Calculated properties

A surface Ti atom (bonded to 5 N, and to Cl of the adsorbate; level with the adsorbate-free surface's top heavy atom; one of 4 alike) beside intact adsorbed TaCl5 on clean TiN(100) surface (adsorbed at an areal density of 0.86/nm²) was studied in RPBE ΔSCF on r²SCAN+rVV10 geometries (remark: its lab check passed, but had no case like this), where its Ti 2p3/2 binding energy shift relative to the substrate peak equals 0.17 eV.

A surface Ti atom (bonded to 8 Si, and to Cl of the adsorbate; 0.1 Å above the adsorbate-free surface's top heavy atom) beside reacted Si2Cl6 (split into Cl2Si2 (on Si and Ti), 3 × Cl (on Ti) and Cl (on Si and Ti)) on pristine C54 TiSi₂(001) (adsorbed at an areal density of 0.64/nm²) was studied in RPBE ΔSCF on r²SCAN+rVV10 geometries (remark: its lab check passed, but had no case like this; the thin slab distorts; the surface is metastable, as it has a lower form; other products may be lower), where its Ti 2p3/2 binding energy shift relative to the substrate peak equals 0.77 eV.